First-principles data

| Compound | Symmetry | Functional | Result |
|---|---|---|---|
| Sn₂Ge₄SiC | Fmm2, no. 42 | rSCAN | average DOS within approximately ±0.4 eV of the Fermi level 0.058 states/eV per atom |
| antiperovskite Gd₃AlC | - | r2SCAN-L | calculated VBM–CBM gap 0.00 eV |